Calculated properties

[GGA-PBE] monoclinic Pd₂Co₃NiO₆ in C2/m: D(E) averaged from about 0.4 eV below to about 0.4 eV above E_F = 0.417 states/eV per atom